trigonal ordered SrCd₀.₅Zn₀.₅OTe (P3m1)
functional: GGA-PBEsol
computed bandgap energy: 1.30 eV

monoclinic C₅H₅Br₅ (P2₁/c), at 8 GPa
functional: rVV10
remark: without LO-TO splitting
top zone-centre optical mode: 3098 cm^-1